Computed values

Dy$_{2}$TeS$_{2}$ (space group Immm) | r2SCAN, on the structure from HSE06, of the electrons alone, at long wavelengths | refractive index from the r2SCAN meta-GGA 2.484 | optical birefringence from the r2SCAN functional 0.323
olivine-type InLiSiO$_{4}$ | HSE06 | calculated min. direct gap 5.12 eV | calculated E$_{g}$ (with SOC) 5.10 eV | volumetric mass density 4.59 g/cm^3 | energy above the lowest-energy combination of other phases -8 meV per atom